Calculated properties

1. Zr3Ti3Ta2N2 (Fmmm): HSE06 formation energy -0.73 eV/atom
2. monoclinic Pb3S2Br2 (C2/m): MS1 formation energy -0.69 eV/atom
3. tetragonal AgCs2SiBr5Cl (I4mm): HSE06 formation energy -1.18 eV/atom
4. hexagonal YAgSi (yttrium silver silicide) (P63/mmc): rev-vdW-DF2 formation energy -0.55 eV/atom
5. trigonal Y3Sb2Te (P-3m1): OFR2 formation energy -1.40 eV/atom
6. triclinic NaLi3PtO4 (sodium lithium platinum oxide) (P1): MACE-MPA-0 (machine-learned potential) formation energy -1.38 eV/atom
7. hexagonal Nb3Hf3Ge2Si (P-62m): PBEsol formation energy -0.53 eV/atom
8. Pt3AuCd4 (P4/mmm): PET-OMAD-S (machine-learned potential) formation energy -0.28 eV/atom
9. rhombohedral Ni2Te3 (nickel telluride) (R-3): HSE06 (remark: doubtful: it includes the strain energy of another functional's geometry) formation energy -0.26 eV/atom
10. BaSrAu2S2F2 (P4mm): PBEsol formation energy -1.92 eV/atom
11. AlIr2Cu21 (P2/m): PBEsol formation energy -0.01 eV/atom
12. monoclinic ordered Ca2Sn0.5Ge0.5Te3 (C2/m): SevenNet-l3i5 (machine-learned potential) formation energy -1.11 eV/atom
13. orthorhombic V-Ir-Rh compound V3IrRh (Cmmm): PET-OMat-S (machine-learned potential) formation energy -0.29 eV/atom
14. tetragonal LuScSi (lutetium scandium silicide) (I4/mmm): BEEF-vdW formation energy -0.60 eV/atom
15. tetragonal Hf-Mn-Cu compound HfMn2Cu (P4/mmm): PBEsol formation energy 0.14 eV/atom
16. trigonal Ag-Cu-Au compound Ag2CuAu3 (P3m1): vdW-DF (remark: doubtful: it includes the strain energy of another functional's geometry) formation energy 0.07 eV/atom